Calculated properties

| compound | symmetry | case | theory | net spin magnetization integrated over the cell [μ_B] | highest spin magnetic moment among all atomic sites [μ_B] |
|---|---|---|---|---|---|
| double perovskite Sr2AlTaO6 | Fm-3m | Rh substituting for Ta, 1 in 4 | TASK | 1.998 | 1.089 |